Calculated properties

crystal, space group, method, result
Yb3Si5, P-62m, r2SCAN, interband imaginary permittivity ε″ at 0.5 eV 44; interband imaginary permittivity ε″ at 0.75 eV 42; interband imaginary permittivity ε″ at 1 eV 22; interband imaginary permittivity ε″ at 1.25 eV 19; interband imaginary permittivity ε″ at 1.5 eV 22; interband imaginary permittivity ε″ at 2 eV 17
BiHfSe, C2/m, r2SCAN+rVV10, interband imaginary permittivity ε″ at 3 eV 8.6; interband imaginary permittivity ε″ at 5 eV 8.2
Sc2TiNi2, P4/mbm, r2SCAN, interband imaginary permittivity ε″ at 3 eV 15; interband imaginary permittivity ε″ at 5 eV 6.1
B2 YAu, -, r2SCAN, interband imaginary permittivity ε″ at 3 eV 6.5; interband imaginary permittivity ε″ at 5 eV 6.9
LaScSe2, R-3m, r2SCAN, interband imaginary permittivity ε″ at 3 eV 1.5; interband imaginary permittivity ε″ at 5 eV 8.2
BaMg5Pd2, Immm, r2SCAN, interband imaginary permittivity ε″ at 3 eV 4.6; interband imaginary permittivity ε″ at 5 eV 2.1
Ti2RuRh9, P4/mmm, r2SCAN, interband imaginary permittivity ε″ at 0.5 eV 91; interband imaginary permittivity ε″ at 0.75 eV 73; interband imaginary permittivity ε″ at 1 eV 79; interband imaginary permittivity ε″ at 1.25 eV 70; interband imaginary permittivity ε″ at 1.5 eV 59; interband imaginary permittivity ε″ at 2 eV 44
RbAlSi, P4/nmm, r2SCAN, interband imaginary permittivity ε″ at 3 eV 18; interband imaginary permittivity ε″ at 5 eV 7.8